Calculated properties

clean Mo(110), band of the Mo-O stretch of O bonded to Mo (one mode per cell) at the reacting site after the step MoOCl4 → MoOCl3* + Cl*, slab model with a cell area of 1.1 nm² by r2SCAN+rVV10 (remark: not checked against measurements; the product may have lower forms) → infrared intensity (per cell, field normal to the surface) 63 km/mol
Ga-Zn-O in the amorphous phase (Ga:Zn at. ratio 1:5), O atom (bonded to 1 Ga and 2 Zn; 2.69 Å from the defect) at an O vacancy (charge 0; the missing O was bonded to 2 Ga and 1 Zn; nearest metals Ga at 1.3 Å, Ga at 1.5 Å, Zn at 2.6 Å, Zn at 3.1 Å and Zn at 3.1 Å) by r2SCAN meta-GGA (remark: such values missed their lab check; a learned potential made the glass) → quadrupole coupling C_Q of ¹⁷O 4.83 MHz, field-gradient asymmetry η 0.12
near-interface interstitial O atom in the Al₂SiO₅-on-GaN(0001) stack, 0.4 Å into the amorphous Al2SiO5 from interface 2, the N face, (000-1), of GaN against Al2SiO5, bonded to 1 H + 1 N at charge 0, bonded to 2 Al at charge -2, Fermi level at the VBM of GaN, against O2 molecules by HISS (remark: one site in one model; includes a wider rearrangement of the stack; not checked against measurements) → formation energy (charge -2) 2.10 eV
rhombohedral lanthanum aluminum oxide (#167), Rh_{Al} by DD-RSH-CAM → distance from the Rh atom to its nearest neighbour, O (charge +2) 1.86 Å, displacement of the Rh atom from the lattice site (charge +2) 0.00 Å, distance from the Rh atom to its nearest neighbour, O (charge +1) 1.93 Å, displacement of the Rh atom from the lattice site (charge +1) 0.00 Å, distance from the Rh atom to its nearest neighbour, O (charge 0) 1.99 Å, displacement of the Rh atom from the lattice site (charge 0) 0.00 Å
hydrogen-terminated germanium (111) with one Ge-H bond per top-layer atom, etch step (*Ge)GeH2F + HF(g) → *GeH + GeH2F2(g) (HF breaking the last Ge-Ge back bond), lateral cell size: 1.25 nm² by HSE06-D3(BJ)//r2SCAN+rVV10 (remark: its k-points omit Γ, so the gap may be too wide) → lowest unoccupied level of the slab (after the step, with any gaseous product gone, relative to vacuum) -3.05 eV
a bilayer of SnSSe (Se-Sn-S from the bottom) on ZrS2 in AbC AcB stacking, sites lettered from the bottom, anions in capitals, strained to a common lattice by rev-vdW-DF2 (remark: not checked against measurements; sensitive to the choice of valence shells) → interlayer spacing between the facing atomic planes 2.991 Å
clean Pt(111), reaction CCTBA → CO* + C11H10Co2O5* (dissociative adsorption), 1.07 nm² simulation cell by r2SCAN+rVV10 (remark: its electronic state is in doubt) → Co-C distance at the transition state (a bond that the reaction breaks) 2.53 Å, lower bound on the transition state's imaginary frequency 175 cm-1
CHCHCH* fragmentation step giving C₂H₂* + CH* on an Ir(100) slab by harmonic transition-state theory on RPBE//rev-vdW-DF2 → log10 of the forward rate constant in s⁻¹ (200 °C) 3.0, log10 of the forward rate constant in s⁻¹ (300 °C) 4.8, log10 of the forward rate constant in s⁻¹ (400 °C) 6.0, log10 of the backward rate constant in s⁻¹ (300 °C, per site at unit coverages) -1.4
amorphous In-Ga-Zn-O (In:Ga:Zn = 2:1:2), O atom (bonded to 2 In and 2 Zn; 3.34 Å from the defect) at an O vacancy (charge +2; the missing O was bonded to 1 In and 3 Zn; nearest metals Zn at 1.9 Å, Zn at 2.4 Å, Zn at 2.4 Å, In at 2.6 Å and Zn at 3.1 Å) by HSE06 on r2SCAN geometries (remark: such values missed their lab check; a learned potential made the glass) → quadrupole coupling C_Q of ¹⁷O 3.08 MHz
As dangling bond (back-bonded to two Ga and one In) with added Cl near the Al₂O₃/In₀.₅Ga₀.₅As(110) interface, 1.0 Å inside In₀.₅Ga₀.₅As from its lower (110) interface with Al₂O₃ (interface 2) by HSE06 hybrid DFT (remark: one site in one model; the passivant doesn't stay bonded at the defect; the defect moves or rebonds away from this site) → net spin moment (charge state -2) 0.00 μB, length of the Cl atom's shortest bond, to Ga (charge state -2) 2.192 Å, intrinsic atomic orbital (IAO) charge of the Cl atom (charge state -2) -0.25 e
Ga-Zn-O in the amorphous phase (Ga:Zn at. ratio 1:2), O atom (bonded to 2 Ga and 1 Zn at 1.86 to 1.89 Å), quenched structure 6, no defects by LAK on r2SCAN geometries (remark: such values missed their lab check; a learned potential made the glass) → quadrupole coupling C_Q of ¹⁷O 4.10 MHz
Si(111), with one OH on each top Si atom, ordered monolayer of the silanetriol C12H28O3Si (O-H* + R-Si(OH)3 → O-Si(OH)2R* + H2O, R = dodecyl), Γ = 3.91 molecules nm⁻², 2/cell by rev-vdW-DF2 (remark: this kind of calculation missed its lab check; the silanes aren't cross-linked) → monolayer thickness (from the uncoated surface's top atom to the molecules', not counting H) 12.3 Å
reaction Ru(CH2CHCHCH2)(PhEt)* → Ru(CH2CHCHCH)(PhEt)* + H* on Ru(0001), PhEt: ethylbenzene by harmonic transition-state theory on RPBE//rev-vdW-DF2 (remark: a bond is so stretched that an adsorbate may be little more than its pieces) → log10 of the forward rate constant in s⁻¹ (200 °C) 7.5, log10 of the forward rate constant in s⁻¹ (300 °C) 8.4, log10 of the forward rate constant in s⁻¹ (400 °C) 9.1
initially bare monoclinic HfO2(-111), after adding 10.7 HF per nm², one impact of a neutral 25 eV Ar atom, impacting along the normal, in-plane distances 1.26 Å from H (0.3 Å below the top) and 1.79 Å from F (0.2 Å below the top), at 0 K, when the force on the projectile peaks by r2SCAN+rVV10 on r2SCAN geometries (remark: not checked against measurements; one trajectory, not a mean) → potential energy (relative to the slab at rest and the projectile far away) 9.37 eV
Nb on Ru's site in amorphous Ru37Ta37N26, mean over sites by PBEsol on r2SCAN geometries (remark: not checked against measurements; a learned potential made the glass; only 2 sites gave a value) → substitution energy (against bulk Nb and bulk Ru) -0.02 eV
amorphous In-Ga-Zn-O (In:Ga:Zn = 3:1:1), O atom (bonded to 1 In and 2 Ga at 1.86 to 2.15 Å), quenched structure 8, no defects by r2SCAN with semicore states (remark: such values missed their lab check; a learned potential made the glass) → quadrupole coupling C_Q of ¹⁷O 5.08 MHz
Be diffusion along the Σ11 (113)[1-10] symmetric tilt grain boundary in fcc Rh by DFT (PBEsol) (remark: the same calculation in r2SCAN missed its lab check) → energy of the substitutional Be above the most stable state of Be there 0.00 eV, energy of the pair of substitutional Be and a vacancy on Rh sites above the most stable state of Be there 1.73 eV, energy of the Be interstitial or interstitialcy above the most stable state of Be there 0.03 eV
In-Zn-O in the amorphous phase (In:Zn at. ratio 1:2), Zn atom (neighbours O at 1.98, 2.01 and 2.13 Å; H at 1.66 Å; nearest metal In at 2.72 Å; 1.66 Å from the defect) at an O vacancy with one H 2.5 Å away (charge -1; as H on metal; the missing O was bonded to 1 In and 3 Zn; the metals nearest to the vacant site are In at 1.6 Å, Zn at 1.8 Å, Zn at 1.8 Å, Zn at 2.1 Å and In at 3.4 Å) by r2SCAN meta-GGA (remark: such values missed their lab check; a learned potential made the glass; it may ionize in a larger cell; metals trap two of the electrons, and in HSE06 such forms are almost never as stable as charge +1) → quadrupole coupling C_Q of ⁶⁷Zn 19.4 MHz, field-gradient asymmetry η 0.83
a free-standing (010) film of 6 cation layers cut from polar orthorhombic (Pca21) Hf0.5Zr0.5O2, polar axis c, Hf and Zr in alternate planes, 2×1 cell, bare, doped with 2 La for Hf and 1 O vacancy per 53 Å² cell, dopants in the outermost cation layer by LDA on r2SCAN+rVV10 geometries (remark: the same calculation in r2SCAN+rVV10 missed its lab check; includes a lasting rearrangement of the host; the doped film is only metastable with the dopants in the middle) → segregation energy from the film's middle (negative if favorable) -0.551 eV per La
Hf(HCl)NCl₃(ads) → HfNCl₃(ads) + HCl(ads) on mixed-terminated (Hf/N) HfN(100) by harmonic transition-state theory on RPBE//rev-vdW-DF2 (remark: freeing the products takes more than this barrier; only an estimate, as no saddle converged; a reactant or product has no intact minimum) → log10 of the forward rate constant in s⁻¹ (200 °C) 11.1, log10 of the forward rate constant in s⁻¹ (300 °C) 11.3, log10 of the forward rate constant in s⁻¹ (400 °C) 11.5
gaseous FeCl(CO), name: carbonylchloroiron by binary-encounter-Bethe (BEB) theory on G0W0 levels//ωB97X-D3(BJ) (remark: not checked against measurements) → total electron-impact ionization cross section at 10 eV 0.104 Å², total electron-impact ionization cross section at 12 eV 0.557 Å², total electron-impact ionization cross section at 15 eV 1.71 Å², total electron-impact ionization cross section at 20 eV 3.58 Å², total electron-impact ionization cross section at 30 eV 6.51 Å², total electron-impact ionization cross section at 50 eV 9.17 Å²
amorphous InGaZnO4, reaction Zn-O + NH3 → Zn-NH2 + H-O of one molecule with one Zn-O bond, at one 2.01 Å bond picked as typical, with the attacked Zn bonded to 4 O, and the leaving O to 2 Zn and 2 In at angles of 107°, 118° and 127° to the bond by r2SCAN+rVV10 (remark: a learned potential made the glass; other bonds change too; the molecule falls apart with next to no barrier) → zero-point correction to the reaction energy (from the free gas and the empty glass) 0.13 eV
bare (110) face of AlAs, band of the C-C stretch of CH3 bonded to C (the lower in wavenumber of 2 such; one mode per cell) at the reacting site after the step AsH2C(CH3)3(g) → AsHC(CH3)3* + H* (at two bonded surface atoms (bare Al and bare As)), slab model with a cell area of 1.4 nm² by DFT (PBEsol) (remark: the product may have lower forms) → harmonic wavenumber 813 cm-1
Ga-Zn-O in the amorphous phase (Ga:Zn at. ratio 1:1), Ga atom (bonded to 4 O; 3.73 Å from the defect) at an O vacancy holding two H (charge +2; as one H on metal and a hydroxyl; the missing O was bonded to 2 Ga and 1 Zn; nearest metals Ga at 1.8 Å, Zn at 2.2 Å, Ga at 2.9 Å, Zn at 3.1 Å and Ga at 3.2 Å) by LAK on r2SCAN geometries (remark: such values missed their lab check; a learned potential made the glass) → quadrupole coupling C_Q of ⁷¹Ga -5.6 MHz